r2SCAN predicts that ordered Sc0.5In0.5N (#99) has a directional harmonic mean hole mass ⟨1/m_h*⟩⁻¹ of 0.700 mₑ.
r2SCAN gives AlBiO3 (C2/m) (-1% biaxial strain in the (001) plane) a mean atomic volume of 12 Å³ per atom.